Simulation summary

formula; symmetry; method; result
epsilon-GaSe; -; r²SCAN+rVV10; "number of electrons in occupied 4s states per Ga atom 1.1; VBM-referenced center of mass of the occupied Ga 4s partial DOS -6.90 eV; number of electrons in occupied 4p states per Ga atom 1.8; number of electrons in occupied 4p states per Se atom 4.4; VBM-referenced center of mass of the occupied Se 4p partial DOS -3.31 eV"
SrPtZn2Al; Imm2; r2SCAN; "interband imaginary permittivity ε″ at 3 eV 5.4; interband imaginary permittivity ε″ at 5 eV 4.7"
Fe₄Te₃S; #99; r²SCAN+rVV10 shifted to the HSE06 gap; "static refractive index n(0) 3.38; ε∞ 11.4; real refractive index (589 nm) 4.64; zero-frequency electronic birefringence Δn(0) 0.774; birefringence (λ = 589 nm) 2.288; photon energy at which the direct absorption coefficient reaches 1 μm⁻¹ 1.04 eV"
potassium scandium plutonium oxide K₂ScPuO₄; #10; r²SCAN shifted to the HSE06 gap; "refractive index at 589 nm normal to the ab plane 1.95; na(589 nm) 2.17; index of refraction for b-polarized light (589 nm) 2.28"